DFT results

Within r²SCAN+rVV10, TaSnTiSe6 [P3m1] is found to have a lowest optical phonon at the zone centre (negative if imaginary) of 19.23 cm⁻¹.
Within DFT-r2SCAN, Sc4YLa3Sb4 [I4mm] ([001]–[100] shear strain: +3.6%) (remark: without LO-TO splitting) is found to have a top optical phonon of 238 cm-1.
ZnMg3Na2Rb2As4 [Fmm2] was studied in rev-vdW-DF2 (remark: doubtful: it includes the strain energy of another functional's geometry), where its energy of formation equals -0.55 eV/atom.
Within BLYP, PtSi4C4Sn [P3m1] (under biaxial strain of +1.5% in the (11-20) plane, other dimensions fixed) is found to have a density of states within about 0.2 eV of the Fermi level of 0.147 states/eV per atom, an energy relative to the unstrained cell of 6.822 meV/atom and a mean in-plane stress, positive in tension of 5.213 GPa.